First-principles data

* tetragonal W$_2$RuB$_2$ in P4/mbm, neutral B vacancy, 30-atom cell, from the pure elements: GGA-PBEsol E$_f$ 2.43 eV
* Zr2Zn3 in P4/mbm, neutral Zn-on-Zr antisite, 30-atom cell, Zr-rich: vdW-DF2 (remark: doubtful: it includes the strain energy of another functional's geometry) E$_f$ 1.20 eV
* hexagonal Au$_2$CuSn$_3$ in P6$_3$22, (11$\bar{2}$0) surface plane, 3.7 Å film: r²SCAN surface energy 0.56 J/m²
* InSn5, (010) film, about 14 Å thick ({110} on the underlying tetragonal axes): AM05 work function φ 3.77 eV
* AgCuSb in I4/mmm, (001) surface, 12.6 Å film: DFT-LDA (remark: doubtful: it includes the strain energy of another functional's geometry) surface energy 0.68 J/m²
* AuAg2In in P-3m1: r²SCAN+rVV10 heat of formation 0.01 eV atom⁻¹
* YB4 in P4/mbm, Cd substituting for Y, 1 in 8: GGA-PBEsol near-Fermi-level density of states (DOS, window half-width ≈ 0.4 eV) 0.124 states/eV per atom
* orthorhombic Ti$_4$NiAl$_7$ in Immm, (0 0 1) surface plane, 18.0 Å film: r²SCAN work function φ 4.30 eV
* rhombohedral CdZnSSe in R3m, neutral S vacancy (site 3 of 4), 48-atom cell, from the pure elements: r²SCAN+D3(BJ) E$_f$ 2.78 eV
* NaBa4Ta3O12 in Im-3m: MACE-MPA-0 (machine-learned potential) heat of formation -3.04 eV atom⁻¹
* tetragonal ScHf$_4$Zn$_5$ in P4/mmm: PET-OMat-S (machine-learned potential) lowest zone-center optical phonon frequency (negative if imaginary) 49.66 cm⁻¹
* monoclinic Ag$_2$TeO$_3$ in P2$_1$/c, (0 0 1) surface plane, 3.6 Å film: HSE12s CBM depth below vacuum 2.21 eV
* orthorhombic Co$_2$VSiGe in Cmcm: MS-PBEl near-Fermi-level density of states (DOS, window half-width ≈ 0.4 eV) 0.678 states/eV per atom, spin polarisation of the electronic states near the Fermi level 20.88 %, maximum atom-resolved spin moment 1.888 μ_B
* TiRuNiAl in Pmmm, Ir substituting for Ru, 1 in 8: GGA-PBEsol near-Fermi-level density of states (DOS, window half-width ≈ 0.4 eV) 0.698 states/eV per atom
* cubic TiVFeCo in F$\bar{4}$3m: r²SCAN magnetic moment 0.44 Bohr magnetons per atom
* monoclinic Sc$_4$BBrCl$_4$ in C2/m, (0 1 0) surface plane, 5.3 Å film: r²SCAN work function φ 2.61 eV
* orthorhombic AgInBi in Immm, (1 0 0) surface plane, 8.3 Å film: r²SCAN+D4 (remark: doubtful) near-Fermi-level density of states (DOS, window half-width ≈ 0.2 eV) 0.408 states/eV per atom
* SrCo2Ga2 in P4/nmm, (100) surface, 10.4 Å film: GGA-PBEsol average nearest-neighbour interatomic distance 2.448 angstrom, film thickness (nucleus to nucleus) 9.190 angstrom, shortest interatomic distance d$_{min}$ 2.245 angstrom
* Zr2CoNi2PdGe3 in Amm2: GGA-PBEsol atomic volume 14.5 A^3/atom
* monoclinic HfZrSeTe$_3$ in Cm, isolated sheet, 1 layer: r²SCAN+D3(BJ) near-Fermi-level density of states (DOS, window half-width ≈ 0.2 eV) 0.134 states/eV per atom
* double perovskite Sc$_2$MnNiO$_6$: r²SCAN (remark: not the ground state) maximum atom-resolved spin moment 2.696 μ_B
* YLu2ScO6 in R3: r²SCAN length of lattice vector a 5.595 angstrom, lattice parameter c 14.74 angstrom
* rhombohedral IrCo$_3$Ni in R3m, (11$\bar{2}$0) surface plane, 3.8 Å film: BEEF-vdW magnetic moment 1.25 Bohr magnetons per atom
* orthorhombic HfSnGe$_2$O$_8$ in Imm2, (0 1 0) surface plane, 9.9 Å film: SG4 CBM depth below vacuum 5.14 eV
* LaAuGe, slab model of the (11$\bar{2}$0) surface, about 9 Å thick (on the ordered crystal's own axes): HISS work function φ 3.64 eV
* monoclinic NaLi$_2$LaBi$_2$ in C2/m, neutral Bi vacancy, 24-atom cell, from the pure elements: r²SCAN E$_f$ 3.67 eV
* TiRh5Zn2 in I4/mmm: GGA-PBEsol atomic volume 13.5 A^3/atom
* Nb2Sn3S10 in C2/m: rVV10 heat of formation -0.73 eV atom⁻¹
* monoclinic WMo$_2$Se$_4$Te$_2$ in Cm, isolated sheet, 1 layer: PET-OMat-S+D3(BJ) (machine-learned potential) heat of formation -0.37 eV atom⁻¹
* monoclinic Ga$_2$S$_3$, As substitutional on S (site 1 of 3), 1 in 24: HSE length of lattice vector a 11.31 angstrom, unit-cell edge length b 6.555 angstrom, lattice parameter c 7.122 angstrom, average of the 3 shortest interatomic distances from the doping site 2.438 angstrom, relative variation of the volume per atom 1.120 %
* hexagonal Sr$_2$Zn$_2$GeSn in P$\bar{6}$m2, (11$\bar{2}$0) surface plane, 4.5 Å film: r²SCAN surface energy 0.82 J/m²
* rhombohedral KIBr$_2$ in R$\bar{3}$m: HSE theoretical E$_g$ 2.93 eV